Calculated properties

Formula, Space group, Case, Theory, Remark, Result
SiP, -, "neutral missing silicon atom in a sheet, phosphorus-rich, 64 atoms/cell", LDA, doubtful: it includes the strain energy of another functional's geometry, E_form 2.59 eV
triclinic Pb8Sn2Se5Te5, P1, "substitutional chlorine on the tellurium site (site 2 of 5), substituted fraction x = 1/10", PBEsol, -, ΔE_sub -0.60 eV